{"formula": "monoclinic zirconium dioxide", "case": "N replacing O, charge +2, spin 1/2, on the O site with 3 Zr at a mean 2.09 Å, about C1 symmetry, nucleus: Zr with 7 O at 2.07 to 2.30 Å, 3.13 Å from the atom with the most spin", "xc": "HSE", "remark": "the isotropic part is numerically unsure by about 3 MHz; the isotropic part lacks core polarization", "smallest-magnitude principal value of the ⁹¹Zr hyperfine tensor [MHz]": -10.7, "zirconium-91 principal hyperfine coupling (intermediate in magnitude) [MHz]": -10.7, "⁹¹Zr principal hyperfine coupling constant of largest magnitude [MHz]": -16.2}